First-principles data

Calculations on fluorinated α-Al2O3(0001), with 15.3 bridging F per nm², after adsorbing 4.4 HF per nm² (1.37 nm² cell) with r2SCAN+rVV10 (remark: a rebuilt layer, which a real surface needn't reach) yield a mean Bader charge on the unmodified surface, lifted Al bonded to 2 added F of 2.62 e, a mean Bader charge of lifted surface Al bonded to 2 F from the added atoms, after modification of 2.64 e, a mean length of the intact back bonds to F before the modification (lifted surface Al bonded to 2 F of the added atoms) of 1.845 Å and a mean length of the intact back bonds to F after the modification (lifted surface Al bonded to 2 F of the added atoms) of 1.835 Å. Calculations on initially bare Pd(111), after adsorbing 11.4 Br per nm² (0.79 nm² cell) with r2SCAN+rVV10 (remark: a rebuilt layer, which a real surface needn't reach; its electronic state is in doubt; r2SCAN+rVV10's magnetism here may be an artefact) yield a mean Bader charge on the unmodified surface, lifted Pd bonded to 4 added Br of -0.04 e, a mean Bader charge of lifted surface Pd bonded to 4 Br from the added atoms, after modification of 0.47 e, an average length of the intact Pd–Pd back bonds before surface modification, for a lifted surface Pd that binds 4 added Br of 2.751 Å and a final (post-modification) average length of the surviving Pd–Pd back bonds of a lifted surface Pd that has gained 4 Br from the added atoms of 3.090 Å. Calculations on H-passivated Ge(111) (one H per top Ge atom) in which 7.2 H/nm² have been swapped for F (lateral cell area of 1.25 nm²) with r2SCAN+rVV10 yield a pre-modification mean Bader charge of surface Ge that becomes bonded to 1 added F of 0.31 e, an avg. Bader partial charge, surface Ge carrying 1 added F, after modification of 0.74 e, a pre-modification average Ge–Ge back-bond distance (bonds that remain unbroken) at surface Ge sites that bind 1 added F of 2.438 Å and an average backbond length to Ge after the modification for surface Ge bound to 1 of the added F (intact backbonds only) of 2.426 Å. Calculations on the GaAs(110) surface carrying 4.4 adsorbed oxygen atoms per nm², with no adsorbates beforehand (lateral cell area of 1.35 nm²) with r2SCAN+rVV10 (remark: a rebuilt layer, which a real surface needn't reach) yield a pre-modification mean Bader charge of surface As that becomes bonded to 3 added O of -0.63 e and an avg. Bader partial charge, surface As carrying 3 added O, after modification of 1.78 e. With r2SCAN+rVV10, we obtain for S/W(110) with 14.2 S atoms nm⁻² adsorbed on the originally clean surface (lateral cell area of 0.85 nm²) (remark: a rebuilt layer, which a real surface needn't reach) a pre-modification mean Bader charge of surface W that becomes bonded to 2 added S of -0.07 e, an avg. Bader partial charge, surface W carrying 2 added S, after modification of 0.48 e, a pre-modification average W–W back-bond distance (bonds that remain unbroken) at surface W sites that bind 2 added S of 2.717 Å and an average backbond length to W after the modification for surface W bound to 2 of the added S (intact backbonds only) of 2.732 Å. Calculations on the (101) face of fluorinated anatase TiO2 (terminal F: 5.2 per nm², bridging F: 5.2 per nm²) after 0.9 O per nm² were each replaced by 2 F atoms (lateral cell area of 1.16 nm²) with r2SCAN+rVV10 (remark: a rebuilt layer, which a real surface needn't reach) yield a mean Bader charge on the unmodified surface, lifted Ti bonded to 1 added F of 2.42 e, a mean Bader charge of lifted surface Ti bonded to 1 F from the added atoms, after modification of 2.47 e, a mean length of the intact back bonds to F before the modification (lifted surface Ti bonded to 1 F of the added atoms) of 1.992 Å and a mean length of the intact back bonds to F after the modification (lifted surface Ti bonded to 1 F of the added atoms) of 2.079 Å. With r2SCAN+rVV10, we obtain for bare TiO2-terminated tetragonal SrTiO3(001) after adsorption of 14.9 HF per nm² (lateral cell area of 1.21 nm²) (remark: a rebuilt layer, which a real surface needn't reach) a pre-modification mean Bader charge of surface Ti that becomes bonded to 2 added F of 2.29 e, an avg. Bader partial charge, surface Ti carrying 2 added F, after modification of 2.38 e, a mean Ti–O back-bond length before modification, for back bonds that stay intact, surface Ti bonded to 2 of the added F of 1.924 Å and an average backbond length to O after the modification for surface Ti bound to 2 of the added F (intact backbonds only) of 1.922 Å. With r2SCAN+rVV10, we obtain for an originally bare rutile-type SnO2(110) slab with 7.0 O nm⁻² removed and 2 Br added in place of each (lateral cell area of 1.29 nm²) (remark: a rebuilt layer, which a real surface needn't reach; sensitive to the slab's thickness) a pre-modification mean Bader charge of surface Sn that becomes bonded to 1 added Br of 2.56 e, an avg. Bader partial charge, surface Sn carrying 1 added Br, after modification of 2.43 e, a mean Sn–O back-bond length before modification, for back bonds that stay intact, surface Sn bonded to 1 of the added Br of 2.063 Å and an average backbond length to O after the modification for surface Sn bound to 1 of the added Br (intact backbonds only) of 2.030 Å. Calculations on the HfN(100) surface carrying 7.4 adsorbed fluorine atoms per nm², with no adsorbates beforehand (lateral cell area of 0.81 nm²) with r2SCAN+rVV10 (remark: r2SCAN+rVV10's magnetism here may be an artefact) yield a pre-modification mean Bader charge of surface Hf that becomes bonded to 1 added F of 2.04 e, an avg. Bader partial charge, surface Hf carrying 1 added F, after modification of 2.40 e, a mean Hf–N back-bond length before modification, for back bonds that stay intact, surface Hf bonded to 1 of the added F of 2.238 Å and an average backbond length to N after the modification for surface Hf bound to 1 of the added F (intact backbonds only) of 2.298 Å. With r2SCAN+rVV10, we obtain for GaN(10-10), with one NH2 on each top Ga and one H on each top N, after adsorbing 1.0 HCl per nm² (0.99 nm² cell) a pre-modification mean Bader charge of surface N that becomes bonded to 1 added H of -1.31 e and an avg. Bader partial charge, surface N carrying 1 added H, after modification of -1.25 e. Calculations on Si(110), with one H on each top Si atom, after adsorbing 3.2 HCl per nm² (1.25 nm² cell) with r2SCAN+rVV10 (remark: a rebuilt layer, which a real surface needn't reach) yield a pre-modification mean Bader charge of surface Si that becomes bonded to 1 added H of 0.16 e and an avg. Bader partial charge, surface Si carrying 1 added H, after modification of 0.84 e. Calculations on Br/Nb(110) with 9.8 Br atoms nm⁻² adsorbed on the originally clean surface (lateral cell area of 0.92 nm²) with r2SCAN+rVV10 yield a pre-modification mean Bader charge of surface Nb that becomes bonded to 3 added Br of -0.10 e, an avg. Bader partial charge, surface Nb carrying 3 added Br, after modification of 0.42 e, a pre-modification average Nb–Nb back-bond distance (bonds that remain unbroken) at surface Nb sites that bind 3 added Br of 2.827 Å and an average backbond length to Nb after the modification for surface Nb bound to 3 of the added Br (intact backbonds only) of 2.889 Å. Calculations on diamond(100)-(2×1), with one H on each dimer atom, after adsorbing 3.0 HF per nm² (1.01 nm² cell) with r2SCAN+rVV10 (remark: a rebuilt layer, which a real surface needn't reach) yield a pre-modification mean Bader charge of surface C that becomes bonded to 1 added F of 0.01 e, an avg. Bader partial charge, surface C carrying 1 added F, after modification of 0.42 e, a pre-modification average C–C back-bond distance (bonds that remain unbroken) at surface C sites that bind 1 added F of 1.566 Å and an average backbond length to C after the modification for surface C bound to 1 of the added F (intact backbonds only) of 1.560 Å. Calculations on a rearranged form of hydroxylated hexagonal La2O3(0001), with OH, after adsorbing 5.0 HCl per nm² (1.20 nm² cell) with r2SCAN+rVV10 (remark: a rebuilt layer, which a real surface needn't reach) yield a mean Bader charge on the unmodified surface, lifted La bonded to 1 added Cl of 2.17 e, a mean Bader charge of lifted surface La bonded to 1 Cl from the added atoms, after modification of 2.21 e, a mean bond length before surface treatment for the retained back bonds to oxygen of a lifted surface lanthanum atom binding 1 added Cl of 2.557 Å and an average length of the remaining back bonds to O on the modified surface, for lifted surface La binding 1 added Cl of 2.481 Å. With r2SCAN+rVV10, we obtain for clean CoSi2(111) (Si-Co-Si trilayer at the surface) after uptake of 0.9 S/nm² (lateral cell area of 1.10 nm²) a pre-modification mean Bader charge of surface Si that becomes bonded to 1 added S of 0.41 e, an avg. Bader partial charge, surface Si carrying 1 added S, after modification of 1.05 e, a mean Si–Co back-bond length before modification, for back bonds that stay intact, surface Si bonded to 1 of the added S of 2.264 Å and an average backbond length to Co after the modification for surface Si bound to 1 of the added S (intact backbonds only) of 2.289 Å. Calculations on the β-Si3N4(10-10) surface with NH2 and NH densities of 4.5 and 4.5 per nm², after 1.5 HF per nm² were adsorbed (lateral cell area of 1.32 nm²) with r2SCAN+rVV10 yield a pre-modification mean Bader charge of surface N that becomes bonded to 1 added H of -1.57 e and an avg. Bader partial charge, surface N carrying 1 added H, after modification of -1.14 e. With r2SCAN+rVV10, we obtain for the reconstructed (101) surface of α-cristobalite SiO2 with NH2, with 3.7 HCl per nm² adsorbed (lateral cell area of 1.63 nm²) (remark: the surface is metastable, as it has a lower form) a pre-modification mean Bader charge of surface Si that becomes bonded to 1 added Cl of 3.33 e, an avg. Bader partial charge, surface Si carrying 1 added Cl, after modification of 3.30 e, a mean Si–O back-bond length before modification, for back bonds that stay intact, surface Si bonded to 1 of the added Cl of 1.623 Å and an average backbond length to O after the modification for surface Si bound to 1 of the added Cl (intact backbonds only) of 1.607 Å. Calculations on hydroxylated m-ZrO2(001) [7.5 bridging OH nm⁻², 0.9 OH nm⁻² → Br] (lateral cell area of 1.07 nm²) with r2SCAN+rVV10 yield a pre-modification mean Bader charge of surface Zr that becomes bonded to 1 added Br of 2.66 e, an avg. Bader partial charge, surface Zr carrying 1 added Br, after modification of 2.62 e, a mean Zr–O back-bond length before modification, for back bonds that stay intact, surface Zr bonded to 1 of the added Br of 2.139 Å and an average backbond length to O after the modification for surface Zr bound to 1 of the added Br (intact backbonds only) of 2.125 Å. With r2SCAN+rVV10, we obtain for initially bare a-InGaZnO4 with 3.4 HCl adsorbed per nm² (lateral cell area of 1.16 nm²) (remark: a rebuilt layer, which a real surface needn't reach; one patch of a glass that a learned potential made) a pre-modification mean Bader charge of surface In that becomes bonded to 1 added Cl of 1.84 e, an avg. Bader partial charge, surface In carrying 1 added Cl, after modification of 1.92 e, a mean In–O back-bond length before modification, for back bonds that stay intact, surface In bonded to 1 of the added Cl of 2.086 Å and an average backbond length to O after the modification for surface In bound to 1 of the added Cl (intact backbonds only) of 2.135 Å. Calculations on initially bare Ta(110), after adsorbing 13.0 Cl per nm² (0.92 nm² cell) with r2SCAN+rVV10 yield a pre-modification mean Bader charge of surface Ta that becomes bonded to 3 added Cl of -0.12 e, an avg. Bader partial charge, surface Ta carrying 3 added Cl, after modification of 0.52 e, a pre-modification average Ta–Ta back-bond distance (bonds that remain unbroken) at surface Ta sites that bind 3 added Cl of 2.825 Å and an average backbond length to Ta after the modification for surface Ta bound to 3 of the added Cl (intact backbonds only) of 2.858 Å. Calculations on H/Mo(100) with 10.1 H atoms nm⁻² adsorbed on the originally clean surface (lateral cell area of 0.79 nm²) with r2SCAN+rVV10 (remark: r2SCAN+rVV10's magnetism here may be an artefact) yield a pre-modification mean Bader charge of surface Mo that becomes bonded to 2 added H of -0.10 e, an avg. Bader partial charge, surface Mo carrying 2 added H, after modification of 0.37 e, a pre-modification average Mo–Mo back-bond distance (bonds that remain unbroken) at surface Mo sites that bind 2 added H of 2.713 Å and an average backbond length to Mo after the modification for surface Mo bound to 2 of the added H (intact backbonds only) of 2.843 Å. With r2SCAN+rVV10, we obtain for 22.4 F/nm² adsorbed on the initially bare 4H-SiC (11-20) surface (lateral cell area of 1.07 nm²) (remark: a rebuilt layer, which a real surface needn't reach) a pre-modification mean Bader charge of surface Si that becomes bonded to 1 added F of 2.91 e, an avg. Bader partial charge, surface Si carrying 1 added F, after modification of 2.99 e, a mean Si–C back-bond length before modification, for back bonds that stay intact, surface Si bonded to 1 of the added F of 1.887 Å and an average backbond length to C after the modification for surface Si bound to 1 of the added F (intact backbonds only) of 1.858 Å. With r2SCAN+rVV10, we obtain for F/Au(111) with 10.3 F atoms nm⁻² adsorbed on the originally clean surface (lateral cell area of 0.87 nm²) (remark: a rebuilt layer, which a real surface needn't reach) a pre-modification mean Bader charge of surface Au that becomes bonded to 1 added F of -0.03 e, an avg. Bader partial charge, surface Au carrying 1 added F, after modification of 0.25 e, a pre-modification average Au–Au back-bond distance (bonds that remain unbroken) at surface Au sites that bind 1 added F of 2.906 Å and an average backbond length to Au after the modification for surface Au bound to 1 of the added F (intact backbonds only) of 2.927 Å. With r2SCAN+rVV10, we obtain for H/Rh(100) with 13.9 H atoms nm⁻² adsorbed on the originally clean surface (lateral cell area of 1.15 nm²) (remark: its electronic state is in doubt; r2SCAN+rVV10's magnetism here may be an artefact) a pre-modification mean Bader charge of surface Rh that becomes bonded to 2 added H of -0.04 e, an avg. Bader partial charge, surface Rh carrying 2 added H, after modification of 0.13 e, a pre-modification average Rh–Rh back-bond distance (bonds that remain unbroken) at surface Rh sites that bind 2 added H of 2.650 Å and an average backbond length to Rh after the modification for surface Rh bound to 2 of the added H (intact backbonds only) of 2.663 Å. Calculations on initially bare Si0.5Ge0.5(100)-p(2×2) with buckled dimers after adsorption of 13.1 Br per nm² (lateral cell area of 1.23 nm²) with r2SCAN+rVV10 (remark: a rebuilt layer, which a real surface needn't reach; one random arrangement of the alloy) yield a mean Bader charge on the unmodified surface, lifted Si bonded to 3 added Br of 0.03 e, a mean Bader charge of lifted surface Si bonded to 3 Br from the added atoms, after modification of 2.10 e, a mean bond length before surface treatment for the retained back bonds to germanium of a lifted surface silicon atom binding 3 added Br of 2.449 Å and an average length of the remaining back bonds to Ge on the modified surface, for lifted surface Si binding 3 added Br of 2.467 Å. With r2SCAN+rVV10, we obtain for the (010) face of orthorhombic NiSi (Pnma, b shortest), initially bare, with oxygen adsorbed at an areal density of 14.2 atoms nm⁻² (lateral cell area of 1.13 nm²) (remark: a rebuilt layer, which a real surface needn't reach; the starting surface has a lower form) a pre-modification mean Bader charge of surface Si that becomes bonded to 3 added O of 0.28 e, an avg. Bader partial charge, surface Si carrying 3 added O, after modification of 2.57 e, a mean Si–Ni back-bond length before modification, for back bonds that stay intact, surface Si bonded to 3 of the added O of 2.335 Å and an average backbond length to Ni after the modification for surface Si bound to 3 of the added O (intact backbonds only) of 2.586 Å.